Simulation summary

HSE06@PBE gives tetragonal C3Si (space group P-4m2, #115) a computed Eg (direct) of 2.917 eV. PET-OMat-S (machine-learned potential) gives KMgP (space group P4/nmm) a volume per atom of 25.4 Å3/atom. PBE+D3(BJ) gives trigonal PtS5SeSn2 (space group P3m1, #156) an a-axis length of 3.660 Å, a length of lattice vector c of 16.42 Å, a calculated density of 5.856 g/cc, an average nearest-neighbour interatomic distance of 2.535 Å, a smallest first-neighbour distance of tin of 2.577 Å and a maximum first-shell Sn–neighbour separation r_max of 2.675 Å. SevenNet-0+D3(BJ) (machine-learned potential) gives rhombohedral InAlO3 (indium aluminum oxide) (space group R3, #146) a formation energy from the elements of -2.31 eV atom⁻¹.